First-principles data

compound & space group & theory & bipolar splitting energy [eV] \\
\hline
monoclinic lithium cobalt ruthenium oxide Li$_{3}$Co$_{2}$RuO$_{6}$ & C2/m, #12 & r2SCAN+U & 0.00 \\
double perovskite lanthanum cobalt manganite & P2$_{1}$/c, #14 & r2SCAN+U & 0.00 \\
MnBr2 & P-1 & r2SCAN+rVV10 & 0.29 \\
tetragonal cobalt iron oxide Co$_{3}$Fe$_{9}$O$_{16}$ & P-4m2, #115 & r2SCAN+U & 1.41 \\
inverse spinel cobalt ferrite & Imma, #74 & r2SCAN+U & 0.00 \\